{"formula": "tetragonal Ba2Al", "sg": "I4/mmm, tetragonal", "xc": "HSE", "calculated bandgap [eV]": 0.0}
{"formula": "hexagonal Rh3Al", "sg": "P6_3/mmc, hexagonal", "xc": "HSE", "calculated bandgap [eV]": 0.0}
{"formula": "rhombohedral MgY2GeO6", "sg": "R-3, rhombohedral", "xc": "GGA-PBEsol", "calculated bandgap [eV]": 4.9}
{"formula": "orthorhombic TiGeSi2O8", "sg": "Immm, orthorhombic", "case": "(001)-plane biaxial strain: +0.8%", "xc": "optB88-vdW", "calculated bandgap [eV]": 1.5}
{"formula": "orthorhombic NbTiVSi6", "sg": "Fmm2, orthorhombic", "xc": "HSE", "calculated bandgap [eV]": 0.0}
{"formula": "CaMg2Ag2", "sg": "I4/mmm", "case": "+2% biaxial strain in the (100) plane", "xc": "r²SCAN", "calculated bandgap [eV]": 0.0}
{"formula": "monoclinic AgBS2", "sg": "Cc, monoclinic", "case": "at 4 gigapascals", "xc": "r²SCAN", "calculated bandgap [eV]": 1.4}
{"formula": "orthorhombic Ti3WN2", "sg": "Imma, orthorhombic", "xc": "optB88-vdW", "calculated bandgap [eV]": 0.0}